DFT results

When Ni(111) on Al2O3(11−20) (corundum structure) is calculated with r2SCAN+rVV10 (remark: this method failed a lab check: a work of adhesion's change between two substrates), the work of interfacial separation per unit area is 1.53 J m⁻², the min(W_sep, 2γ_metal) is 1.53 J m⁻² and the wetting angle is 112 degrees. Experiment gives Ni on Al2O3 a work of adhesion of 0.65 J/m² (modified sessile drop).
When Sr3Sn2O7 (100) on top of ZnGeAs2 (100) is calculated with r2SCAN+rVV10, the interface separation energy is 0.967 J m⁻², the minimum interfacial distance is 1.85 Å and the interface dipole is -2.57 eV.
We ran r2SCAN+rVV10 on YI3 (0001) on top of SrMg2Sb2 (0001) and found that its interface separation energy is 0.235 J m⁻², its minimum interfacial distance is 3.20 Å and its interface dipole is -0.268 eV.
We ran r2SCAN+rVV10 on ThN (100) on top of TaB2 (0001) and found that its interface separation energy is 3.40 J m⁻², its minimum interfacial distance is 2.74 Å and its ΔΦ (film relative to the substrate) is -3.96 eV.
When CaCd2As2 (0001) on top of MoSe2 (0001) is calculated with r2SCAN+rVV10, the interface separation energy is 0.432 J m⁻², the minimum interfacial distance is 2.91 Å and the interface dipole is -0.120 eV.
When NbGa3 (101) on top of TaSi2 (10-11) is calculated with r2SCAN+rVV10, the interface separation energy is 2.97 J m⁻², the minimum interfacial distance is 2.41 Å and the ΔΦ (film relative to the substrate) is -0.108 eV.
We ran r2SCAN+rVV10 on ScAl3 (100) on top of Ba2ZrO4 (001) (remark: this method failed a lab check: work of separation) and found that its interface separation energy is 1.41 J m⁻².
When Nb3B4 (001) on top of Al (110), fit 4 is calculated with r2SCAN+rVV10, the interface separation energy is 3.66 J m⁻², the minimum interfacial distance is 2.41 Å and the ΔΦ (film relative to the substrate) is 0.144 eV.
We ran r2SCAN+rVV10 on RuS2 (100) on top of SrTiO3 (110), fit 2 and found that its interface separation energy is 1.12 J m⁻², its minimum interfacial distance is 2.10 Å and its interface dipole is 0.935 eV.
We ran r2SCAN+rVV10 on HfN (100) on top of BAsO4 (100) (remark: this method failed a lab check: work of separation) and found that its interface separation energy is 3.19 J m⁻².
When P-3m1 Ge2Sb2Te5(0001) on R-3m Ge4As2Te7(0001) is calculated with r2SCAN+rVV10, the interface separation energy is 0.348 J m⁻², the minimum interfacial distance is 3.91 Å and the interface dipole is -0.103 eV.
When CaO2 (001) on top of tetragonal BaTiO3 (100) is calculated with r2SCAN+rVV10, the interface separation energy is 0.880 J m⁻², the minimum interfacial distance is 2.00 Å and the interface dipole is -0.908 eV.